Computed values

crystal  system  theory  remark  result
Mo(110)/m-HfO2(010)/Mo(110) MIM structure with 5.6 added oxygen atoms per nm²  Mo atom (bonded to 2 O at 2.06 to 2.09 Å and 9 Mo at 2.64 to 3.48 Å; bonded to the added O; in the electrode's outer plane) at interstitial O (1.5 Å outside the electrode's outer plane) in a stack  r2SCAN ΔSCF  atoms' shifts narrowly missed their lab check; one small model of the interface  Mo 3d5/2 core-electron binding energy (CEBE) from the Fermi level, with one-line calibration to experiment 228.27 eV; Mo 3d core-level shift relative to the mean binding energy inside the defect-free electrode 0.13 eV
clean Mo(110) surface  surface Mo atom (bonded to 10 Mo, and to Cl of the adsorbate; level with the adsorbate-free surface's top heavy atom; one of 3 alike) beside reacted SiH3Cl (split into SiH2 (on Mo), H (on Mo) and Cl (on Mo)), coverage 0.89 × 10¹⁴ cm⁻²  PBEsol ΔSCF on r2SCAN+rVV10 geometries  its lab check passed, but had no case like this; other products may be lower  EB(Mo 3d5/2) (EF = 0, calibrated to one experimental line) 227.72 eV; Mo 3d5/2 binding energy shift relative to the substrate peak -0.18 eV
α-cristobalite SiO2(101) with 4.9 single silanols per nm²  Mo atom (in C6H18MoN3; bonded to 3 N, and to O of the surface) of the adsorbed product of the step O-H* + Mo(NMe2)4 → O-Mo(NMe2)3* + HNMe2, coverage 0.61 per nm²  HSE06 ΔSCF on r2SCAN+rVV10 geometries  its lab check passed, but had no case like this; its calibration, in a metal, may not carry over; the product may have lower forms; less sure for a transition metal in a compound  Mo 3d5/2 BE (vs. E_vac of the adsorbate-free surface, one-point calibration to experiment) 235.12 eV
0.5 ML O(3-fold hollow)/W(110)-(2×1)  Mo atom (in ClMoO2; bonded to 2 O and Cl, and to 2 W of the surface) of reacted MoO2Cl2 (split into ClMoO2 (on W) and Cl (on W)), coverage 0.88 × 10¹⁴ cm⁻²  PBEsol ΔSCF on r2SCAN+rVV10 geometries  its lab check passed, but had no case like this; its calibration, in a metal, may not carry over; other products may be lower; less sure for a transition metal in a compound  EB(Mo 3d5/2) (EF = 0, calibrated to one experimental line) 228.85 eV
bare Co(0001)  Mo atom (bonded to O and 4 Cl, and to 2 Co of the surface) of intact adsorbed MoOCl4, coverage 1.19 per nm²  PBEsol ΔSCF on r2SCAN+rVV10 geometries  its lab check passed, but had no case like this; its calibration, in a metal, may not carry over; at best metastable, as a reacted form is lower; about the mean of a spin-split line; less sure for a transition metal in a compound  EB(Mo 3d5/2) (EF = 0, calibrated to one experimental line) 228.61 eV
aminated m-HfO2(001) surface with bridging NH2 and bridging OH coverages of 3.8 and 3.8 nm⁻², respectively  Mo atom (in ClMoO2; bonded to 2 O and Cl, and to N and O of the surface) of the adsorbed product of the step N-H* + MoO2Cl2 → N-MoO2Cl* + HCl, coverage 0.95 × 10¹⁴ cm⁻²  PBEsol ΔSCF on r2SCAN+rVV10 geometries  its lab check passed, but had no case like this; the surface is metastable, as it has a lower form; its calibration, in a metal, may not carry over; the product may have lower forms; less sure, as electrons probably drifted into a level that the hole pulls down; functionals disagree widely; less sure for a transition metal in a compound  Mo 3d5/2 BE (vs. E_vac of the adsorbate-free surface, one-point calibration to experiment) 235.98 eV